First-principles data

compound & symmetry & method & magnitude of m_s(Fe) with SOC [μ_B] & magnitude of m_s(Rh) with SOC [μ_B] & magnitude of m_s(Pt) with SOC [μ_B] & net spin magnetisation including spin-orbit coupling [μB per formula unit] \\
\hline
Fe4PtRh5 & P4/mmm & r2SCAN & 3.40 & 1.07 & 0.35 & 18.88 \\